First-principles data

r²SCAN predicts that K2V4O11 in C2 has a magnetic moment of 0.0 μB per atom.

r²SCAN gives LiMn4Zn4Ge4 in Imm2 (remark: the magnetic order is undecided) a magnetic moment of 0.0 μB per atom.

r²SCAN+U predicts that V2O3F3 in P1 (remark: the magnetic order is undecided) has a magnetic moment of 0.1 μB per atom.

r²SCAN+rVV10 gives ordered K0.5Na0.5SbS2 in P1 a magnetic moment of 0.0 μB per atom.

r²SCAN+rVV10 gives NaMgP in P-62m a magnetic moment of 0.0 μB per atom.

r²SCAN gives Sc4PtSi4 in C2/m a magnetic moment of 0.0 μB per atom.

r²SCAN+U gives K2Co5O9 in C2/m a magnetic moment of 0.0 μB per atom.

r²SCAN+rVV10 gives laitakarite (Bi4Se3) a magnetic moment of 0.0 μB per atom.